formula  space group  case  functional  result
Al₃CuNi₂  P3m1  with the lattice vectors of Ni₂AgAl₃  HSE03  theoretical band gap 0.00 eV
K3NaAu2Sb2  Pm  -  PBEsol+D3  effective mass of electrons 0.27 m_e